DFT results

* monoclinic HfO2(-111) hydroxylated to 2.3 bridged and 2.3 terminal OH groups/nm², surface Hf atom (bonded to 6 O, and to N of the adsorbate; 1.5 Å below the adsorbate-free surface's top heavy atom) beside the adsorbed product of the step O-Hf(NEt2)3* + H2O → O-Hf(NEt2)2(OH)* + HNEt2 (earlier: Hf(NEt2)4 binds at O-H and loses NEt2 as HNEt2), surface coverage 0.76 nm⁻²: r2SCAN on r2SCAN+rVV10 geometries (remark: the product may have lower forms) ground-state QTAIM charge of Hf 2.65 e, Bader charge on core-ionised Hf, counting the hole's positive charge 2.76 e